Within PBEsol, HfNb5N6 in P-6m2, no. 187 is found to have an electronic DOS in a window of about ±0.4 eV centered on the Fermi energy of 0.238 states/eV per atom.

ScSe in Fm-3m, no. 225 (lattice parameters set to YSe values) was studied in PBE, where its bulk modulus equals 39 GPa.

MnPd2 in Pnma (+2% biaxial strain in the (001) plane) was studied in LDA, where its calculated E_g equals 0.00 eV.

Within PBEsol+D3, MgSiO3 in R32, no. 155 (ε_[1-100] = -1.2%, uniaxial) (remark: doubtful) is found to have a hole eff. mass (directional harmonic avg.) of 2.574 m₀.